Simulation summary

Q: What does r²SCAN give for RbAuO (I4/mmm)?
A: The electron density of states mass is 1.0 m_e, the effective density of conduction states at 300 K is 2.6e+19 per cm³, the distance to the next conduction band is 0.77 eV, the hole mass is 6.8 m_e, the hole density of states mass is 8.0 m_e and the effective density of valence states at 300 K is 5.7e+20 per cm³.

Task: estimate the r2SCAN+rVV10 result for CsGaS₃ (No. 14).
Answer: electron density of states mass 2.7 m_e, effective density of conduction states at 300 K 1.1e+20 per cm³, distance to the next conduction band 0.01 eV, hole mass 3.0 m_e, hole density of states mass 3.7 m_e and effective density of valence states at 300 K 1.8e+20 per cm³

Q: What does r²SCAN give for Li₂PbMg₃O₆ (No. 12)?
A: The electron density of states mass is 0.42 m_e, the effective density of conduction states at 300 K is 6.8e+18 per cm³, the distance to the next conduction band is 4.96 eV, the hole mass is 2.4 m_e, the hole density of states mass is 5.1 m_e and the effective density of valence states at 300 K is 2.9e+20 per cm³.

Q: What does r²SCAN give for Tl₅AtF₈ (No. 82)?
A: The electron density of states mass is 2.6 m_e, the effective density of conduction states at 300 K is 1e+20 per cm³, the distance to the next conduction band is 0.38 eV, the hole mass is 2.5 m_e, the hole density of states mass is 2.3 m_e and the effective density of valence states at 300 K is 8.7e+19 per cm³.